Calculated properties

BCl₃ on the bare InP(110) surface, not dissociated, surface concentration 0.68E14 cm-2
functional: r2SCAN+rVV10
shortest bond length between an B atom of the adsorbate and an P atom of the surface: 2.00 angstrom
largest B-Cl bond length change, adsorbed minus free molecule: 0.168 angstrom